DFT results

Q: What does HSE06 give for a neutral vacant Se site (site 4 of 5) in titanium selenide (Ti3Se5) in P-1 (32-atom supercell)?
A: The density of states within about 0.4 eV of the Fermi level is 0.454 states/eV per atom.